According to r²SCAN, Nb at the Σ3 (111)[1-10] symmetric tilt grain boundary in bcc Mo (one solute atom per 0.69 nm²) (remark: this method missed its lab check) has a segregation energy from a substitutional site in bulk Mo (negative if bound) (most stable site) of -0.08 eV.